Calculated properties

According to LAK on r²SCAN geometries, bulk GaSb (F-43m) in which 3.12% of the gallium sites are occupied by germanium (impurity density 5.5×10²⁰ cm⁻³) (periodic impurity array (q = 0), undoped r2SCAN+rVV10 latt. params., w/o SOC) (remark: the same calculation in HSE06 missed its lab check) has a calculated doped-minus-undoped band gap difference using the host-like band edges of -0.069 eV. According to r²SCAN on r²SCAN+rVV10 geometries, 2H-MoTe2 (P63/mmc) substitutionally doped with vanadium to 2.6×10²⁰ cm⁻³ (2% of the molybdenum sites) (non-SOC calculation, bulk layered phase, ordered array of charge-neutral dopants, undoped lattice constants from r2SCAN+rVV10) (remark: the same calculation in HSE06 missed its lab check) has a calculated doped-minus-undoped band gap difference using the host-like band edges of -0.024 eV.